Computed values

amorphous SiO2 with 4.1 OH per nm², C atom (in C4H12N, which has no bond to the surface; bonded to 2 H, N and C; one of 2 alike) of reacted HNEt2 (turned into C4H12N (with H from the slab, with no bond to the surface)), coverage 0.69 per nm² by r²SCAN ΔSCF on r²SCAN+rVV10 geometries (remark: its lab check passed, but had no case like this; one small patch, and a learned potential made the glass; the surface is metastable, as it has a lower form; other products may be lower) -> EB(C 1s) (adsorbate-free surface E_vac = 0, calibrated to one experimental line) 292.22 eV
p(2×1)-O/Mo(110) (0.5 ML, threefold hollow), C atom (in C4H10Ga; bonded to 2 H, C and Ga; one of 2 alike) of reacted GaEt3 (split into C4H10Ga (on O) and C2H5 (on Mo)), surface concentration Γ = 0.89 nm⁻² by RPBE ΔSCF on r²SCAN+rVV10 geometries (remark: its lab check passed, but had no case like this; other products may be lower) -> binding energy Eb of the carbon 1s level with respect to the Fermi energy after calibration to one experimental line 284.07 eV
adsorbate-free Rh (111) facet, C atom (in C10H10Co2O4; bonded to O and Co, and to Rh of the surface) of reacted dicobalt hexacarbonyl tert-butylacetylene (split into C10H10Co2O4 (on Rh) and 2 × CO (on Rh)), surface concentration Γ = 1.01 nm⁻² by RPBE ΔSCF on r²SCAN+rVV10 geometries (remark: its lab check passed, but had no case like this; other products may be lower) -> binding energy Eb of the carbon 1s level with respect to the Fermi energy after calibration to one experimental line 285.33 eV
hydroxylated α-Al2O3(0001) surface with 15.3 bridging OH groups per nm², C atom (in C12H30HfN3; bonded to 2 H, N and C; one of 6 alike) of the adsorbed product of the step O-H* + Hf(NEt2)4 → O-Hf(NEt2)3* + HNEt2, surface concentration Γ = 0.73 nm⁻² by HSE06 ΔSCF on r²SCAN+rVV10 geometries (remark: its lab check passed, but had no case like this; the product may have lower forms) -> EB(C 1s) (adsorbate-free surface E_vac = 0, calibrated to one experimental line) 289.19 eV
ruthenium (0001) bearing a complete H adlayer in the fcc positions, C atom (in C8H25MoN4; bonded to 3 H and N; one of 8 alike) of reacted Mo(NMe2)4 (turned into C8H25MoN4 (with H from the slab, on Ru)), surface concentration Γ = 0.99 nm⁻² by RPBE ΔSCF on r²SCAN+rVV10 geometries (remark: its lab check passed, but had no case like this; other products may be lower) -> binding energy Eb of the carbon 1s level with respect to the Fermi energy after calibration to one experimental line 285.57 eV
clean (100) surface of silicon with p(2×2) ordering of buckled dimers, C atom (bonded to 3 H and C; C-C 1.53 Å; one of 2 alike) of intact adsorbed GaEt3, surface concentration Γ = 0.85 nm⁻² by HSE06 ΔSCF on r²SCAN+rVV10 geometries (remark: its lab check passed, but had no case like this; at best metastable, as a reacted form is lower) -> EB(C 1s) (adsorbate-free surface E_vac = 0, calibrated to one experimental line) 288.90 eV
OH-terminated m-HfO2(-111) (terminal OH: 2.3 nm⁻², bridging OH: 2.3 nm⁻²), C atom (in C2H6HfO2; bonded to 3 H and O; C-O 1.43 Å) of the adsorbed product of the step O-H* + O-Hf(OMe)3* → (O)2Hf(OMe)2* + MeOH (earlier: Hf(OMe)4 monomer binds at O-H and loses OMe as MeOH), surface concentration Γ = 0.76 nm⁻² by HSE06 ΔSCF on r²SCAN+rVV10 geometries (remark: its lab check passed, but had no case like this; the product may have lower forms) -> EB(C 1s) (adsorbate-free surface E_vac = 0, calibrated to one experimental line) 290.92 eV
adsorbate-free Ir (111) facet, C atom (in CH3; bonded to 3 H, and to 2 Ir of the surface; one of 2 alike) of reacted SiMe3(NHSiMe3) (split into C4H13NSi2 (on Ir) and 2 × CH3 (on Ir)), surface concentration Γ = 0.98 nm⁻² by RPBE ΔSCF on r²SCAN+rVV10 geometries (remark: its lab check passed, but had no case like this; other products may be lower) -> binding energy Eb of the carbon 1s level with respect to the Fermi energy after calibration to one experimental line 284.50 eV